Computed values

Crystal & Space group & System & Method & Remark & Voronoi spin population of the atom [electrons] \\
\hline
diamond cubic Si & No. 227 & H-Au pair (H$_\text{i}$–Au$_\text{Si}$), charge 0, spin 1, about Cs symmetry, nucleus: Si with 4 Si at 2.36 Å, 5.97 Å from the atom with the most spin, mean of 2 alike & PBEsol on HSE06 geometries & the ground state is unsure & 0.035 \\